Hf₂ZrS₄Se₂ (space group Cm), free-standing 2D crystal, N = 2 layers | HSE06+D3 | average nearest-neighbor distance ⟨dNN⟩ 2.562 Å | distance between the outermost atomic planes 9.240 Å | mean interlayer distance 6.193 Å
Pd₆CuAl₂ (100) surface (space group Fmmm), t_film = 6.0 Å | r²SCAN | average nearest-neighbor distance ⟨dNN⟩ 2.511 Å | extent of the slab's atomic coordinates along the surface normal 4.148 Å | minimum atomic pair distance r_min 2.480 Å
Ti₃Se₄ (010) surface (space group C2/m), t_film = 5.2 Å | r²SCAN | average nearest-neighbor distance ⟨dNN⟩ 2.485 Å | extent of the slab's atomic coordinates along the surface normal 4.597 Å | minimum atomic pair distance r_min 2.453 Å
Ru₂Co₃Ni₂ (010) surface (space group Cm), t_film = 5.3 Å | PBEsol | average nearest-neighbor distance ⟨dNN⟩ 2.437 Å | extent of the slab's atomic coordinates along the surface normal 3.548 Å | minimum atomic pair distance r_min 2.408 Å
MgIrGe (100) surface (space group P4/nmm), t_film = 6.1 Å | r²SCAN | average nearest-neighbor distance ⟨dNN⟩ 2.544 Å | extent of the slab's atomic coordinates along the surface normal 4.625 Å | minimum atomic pair distance r_min 2.415 Å
AsTe₂, thin (0001)-oriented layer, thickness ~11 Å, S replacing the outermost Te atoms | PBEsol | average nearest-neighbor distance ⟨dNN⟩ 2.663 Å | distance between the outermost atomic planes 7.024 Å | nearest-neighbor distance between a substituted site and the rest of the film 2.538 Å
Gd2O3, (11-20) film, about 7 Å thick, with La for the outermost Gd | PBEsol | average nearest-neighbor distance ⟨dNN⟩ 2.262 Å | distance between the outermost atomic planes 5.836 Å | nearest-neighbor distance between a substituted site and the rest of the film 2.199 Å
Co₂Pt₂Ni₃ (112̄0) surface (space group R3m), t_film = 3.9 Å | r²SCAN | average nearest-neighbor distance ⟨dNN⟩ 2.387 Å | extent of the slab's atomic coordinates along the surface normal 2.759 Å | minimum atomic pair distance r_min 2.161 Å